crystal & space group & system & theory & unit cell dimension a [angstrom] & length of lattice vector b [angstrom] & unit-cell edge length c [angstrom] & mean distance between the dopant and its 6 nearest neighbours [angstrom] & ΔV$_{atom}$/V$_{atom}$ [%] \\
\hline
Zn$_3$V$_2$O$_8$ & Cmce & Nb-on-Zn substitution (site 2 of 2), 1 out of 6 & PBEsol & 6.120 & 11.68 & 8.218 & 2.036 & 2.415 \\